Q: What does r²SCAN give for Y2Rh3Al5 (Cmc21)?
A: The formation energy per atom is -0.85 eV atom⁻¹.

Task: estimate the r²SCAN result for Mg3Ga11 (Immm).
Answer: formation energy per atom -0.02 eV atom⁻¹

Task: estimate the r²SCAN result for Li3AgNp2S6 (C2/m).
Answer: formation energy per atom -1.51 eV atom⁻¹

Task: estimate the r²SCAN result for Y11Rh4Zn9 (Cmmm).
Answer: formation energy per atom -0.55 eV atom⁻¹